ScAu2Zn (No. 123) by r2SCAN => Bader partial charge averaged over Sc sites 1.66 e, Bader partial charge averaged over Au sites -1.08 e, Bader partial charge averaged over Zn sites 0.50 e
FeRuSi2 (No. 51) by r2SCAN => Bader partial charge averaged over Fe sites -0.38 e, Bader partial charge averaged over Ru sites -0.92 e, Bader partial charge averaged over Si sites 0.65 e
Ca2GaGe3 (Cm) by r2SCAN => Bader partial charge averaged over Ca sites 1.35 e, Bader partial charge averaged over Ga sites -0.29 e, Bader partial charge averaged over Ge sites -0.80 e
Cu2Si2As3P (No. 5) by r2SCAN => Bader partial charge averaged over Cu sites 0.26 e, Bader partial charge averaged over Si sites 1.34 e, Bader partial charge averaged over As sites -0.68 e, Bader partial charge averaged over P sites -1.17 e
In8Sn (I4/mmm) by r2SCAN => Bader partial charge averaged over In sites 0.02 e, Bader partial charge averaged over Sn sites -0.18 e
LiSr2CuP2 (P-6m2) by r2SCAN => Bader partial charge averaged over Li sites 0.84 e, Bader partial charge averaged over Sr sites 1.41 e, Bader partial charge averaged over Cu sites -0.04 e, Bader partial charge averaged over P sites -1.81 e
Ba2MgAu4Si3 (P-4m2) by r2SCAN => Bader partial charge averaged over Ba sites 1.27 e, Bader partial charge averaged over Mg sites 1.52 e, Bader partial charge averaged over Au sites -1.14 e, Bader partial charge averaged over Si sites 0.16 e
La3Co2Sn3 (No. 12) by r2SCAN => Bader partial charge averaged over La sites 1.28 e, Bader partial charge averaged over Co sites -0.72 e, Bader partial charge averaged over Sn sites -0.80 e
Ba2ErBiO6 (No. 12) by r2SCAN => Bader partial charge averaged over Ba sites 1.59 e, Bader partial charge averaged over Er sites 2.18 e, Bader partial charge averaged over Bi sites 2.61 e, Bader partial charge averaged over O sites -1.33 e
Ca8Cu2In (No. 12) by r2SCAN => Bader partial charge averaged over Ca sites 1.12 e, Bader partial charge averaged over Cu sites -3.00 e, Bader partial charge averaged over In sites -2.99 e
VAu4 (No. 87) by r2SCAN => Bader partial charge averaged over V sites 1.28 e, Bader partial charge averaged over Au sites -0.32 e
La2Pd3AuZn4 (No. 115) by r2SCAN => Bader partial charge averaged over La sites 1.62 e, Bader partial charge averaged over Pd sites -0.92 e, Bader partial charge averaged over Au sites -0.93 e, Bader partial charge averaged over Zn sites 0.11 e
manganese tungstate (No. 15) by r²SCAN+U => Bader partial charge averaged over Mn sites 1.62 e, Bader partial charge averaged over W sites 3.14 e, Bader partial charge averaged over O sites -1.19 e
BaNiHfS3 (No. 11) by r2SCAN => Bader partial charge averaged over Ba sites 1.42 e, Bader partial charge averaged over Ni sites 0.23 e, Bader partial charge averaged over Hf sites 2.08 e, Bader partial charge averaged over S sites -1.25 e
Pb6O4(BO3)(NO3) (No. 59) by r²SCAN+rVV10 => Bader partial charge averaged over Pb sites 1.32 e, Bader partial charge averaged over B sites 2.40 e, Bader partial charge averaged over N sites 0.86 e, Bader partial charge averaged over O sites -1.12 e
orthorhombic silver thiocyanate (No. 58) by r2SCAN => Bader partial charge averaged over Ag sites 0.58 e, Bader partial charge averaged over C sites 0.60 e, Bader partial charge averaged over N sites -1.36 e, Bader partial charge averaged over S sites 0.18 e